At the r2SCAN level, Ta2NbSb (Ama2) shows a shear modulus of 91.8 GPa, a Young's modulus of 238 GPa, a Poisson ratio of 0.30, a density of 13.1 g/cm³, a hydrostatic bulk modulus of 193 GPa and a universal anisotropy index of 0.45.

According to r2SCAN, Pt2HfIn (P63/mmc) has a shear modulus of 49.4 GPa, a Young's modulus of 136 GPa, a Poisson ratio of 0.38, a density of 15.3 g/cm³, a hydrostatic bulk modulus of 184 GPa and a universal anisotropy index of 1.0.

According to r²SCAN+U, Zn3V9O16 (C2) has a shear modulus of 68.2 GPa, a Young's modulus of 183 GPa, a Poisson ratio of 0.34, a density of 5.06 g/cm³, a hydrostatic bulk modulus of 190 GPa and a universal anisotropy index of 0.14.

At the r²SCAN+U level, BaLuCuFeO5 (P4mm) shows a shear modulus of 63.2 GPa, a Young's modulus of 161 GPa, a Poisson ratio of 0.28, a density of 7.43 g/cm³, a hydrostatic bulk modulus of 97.9 GPa and a universal anisotropy index of 1.7.

At the r2SCAN level, CaLaSi3 (Cmcm) shows a shear modulus of 48.0 GPa, a Young's modulus of 118 GPa, a Poisson ratio of 0.23, a density of 3.90 g/cm³, a hydrostatic bulk modulus of 73.1 GPa and a universal anisotropy index of 0.17.

At the r2SCAN level, Ca2RhIrN2 (Pmmm) shows a shear modulus of 54.3 GPa, a Young's modulus of 140 GPa, a Poisson ratio of 0.29, a density of 6.85 g/cm³, a hydrostatic bulk modulus of 74.2 GPa and a universal anisotropy index of 4.5.

According to r2SCAN, SrGa2Al3 (C2/m) has a shear modulus of 30.4 GPa, a Young's modulus of 77.8 GPa, a Poisson ratio of 0.28, a density of 4.11 g/cm³, a hydrostatic bulk modulus of 58.6 GPa and a universal anisotropy index of 1.3.

According to r2SCAN, Ca3NiZn3 (C2/m) has a shear modulus of 15.5 GPa, a Young's modulus of 41.5 GPa, a Poisson ratio of 0.33, a density of 3.89 g/cm³, a hydrostatic bulk modulus of 41.1 GPa and a universal anisotropy index of 1.3.

At the r2SCAN level, HfZr6In (P4/mmm) shows a shear modulus of 42.1 GPa, a Young's modulus of 110 GPa, a Poisson ratio of 0.31, a density of 7.64 g/cm³, a hydrostatic bulk modulus of 96.0 GPa and a universal anisotropy index of 1.5.

According to r2SCAN, YCuSi (P63/mmc) has a shear modulus of 61.5 GPa, a Young's modulus of 153 GPa, a Poisson ratio of 0.25, a density of 5.37 g/cm³, a hydrostatic bulk modulus of 97.5 GPa and a universal anisotropy index of 0.70.

At the r²SCAN+U level, Fe3B7O13F (R3c) shows a shear modulus of 80.6 GPa, a Young's modulus of 205 GPa, a Poisson ratio of 0.27, a density of 3.48 g/cm³, a hydrostatic bulk modulus of 147 GPa and a universal anisotropy index of 0.29.

At the r2SCAN level, Ta4AuSiC2 (P-6m2) shows a shear modulus of 105 GPa, a Young's modulus of 273 GPa, a Poisson ratio of 0.31, a density of 14.2 g/cm³, a hydrostatic bulk modulus of 234 GPa and a universal anisotropy index of 0.13.